Crystal	Symmetry	Functional	Calculated E_gap [eV]
rhombohedral Ag3TaS3Te	R3m, no. 160	M08-HX	4.69